Formula, Symmetry, Theory, Remark, B/G, P-wave velocity VP [km s⁻¹], Transverse elastic wave velocity vt [km s⁻¹], vm [km s⁻¹], Debye temperature [K], Minimum lattice contribution to the thermal conductivity [W/(m·K)]
Ag-Al-Sn compound Ag₉Al₂Sn, "P4/mmm, #123", r²SCAN, "metallic, and in good metals electrons carry most of the heat", 3.74, 3.85, 1.71, 1.93, 222, 0.60